Within GGA-PBEsol, the (100) surface of PdNi4 [C2/m] (7.2 Å film) is found to have an average distance from each atom to its closest neighbor of 2.398 Å, a separation of the film's two opposite outermost atomic planes of 6.097 Å and a min. internuclear distance of 2.340 Å.

Within GGA-PBE, the (10-10) facet of ordered Sn0.5Ge0.5 [P63/mmc] (14.2 Å thin film) is found to have an average distance from each atom to its closest neighbor of 2.882 Å, a separation of the film's two opposite outermost atomic planes of 12.92 Å and a min. internuclear distance of 2.848 Å.

The (10-10) facet of VSe (vanadium monoselenide) [P63/mmc] (15.8 Å thin film) was studied in GGA-PBEsol, where its average distance from each atom to its closest neighbor equals 2.509 Å, its separation of the film's two opposite outermost atomic planes equals 14.67 Å and its min. internuclear distance equals 2.439 Å.

The (110) surface of Au [Fm-3m] (13.3 Å film) was studied in GGA-PBE, where its average distance from each atom to its closest neighbor equals 2.889 Å, its separation of the film's two opposite outermost atomic planes equals 11.60 Å and its min. internuclear distance equals 2.865 Å.